First-principles data

Within harmonic transition-state theory on rev-vdW-DF2, the reaction Mo(NH3)Cl2* → MoCl2* + NH3* on Mo/N-terminated β-Mo2N(001) (remark: this method missed its lab check on barriers; the program warned about an electronic state) is found to have a lg(k_rev/s⁻¹) at 300 °C, site-normalised, unit coverages of 5.8.